| crystal | space group | theory | remark | result |
|---|---|---|---|---|
| Ni7Pd | Fm-3m | revPBE | - | net magnetic moment μ 0.60 μ_B/atom |
| ScIn2AlO6 | Cm | MACE-MPA-0 (machine-learned potential) | doubtful: it relaxed to a cell whose proportions differ from the given one's by over 8% | B0 77 GPa |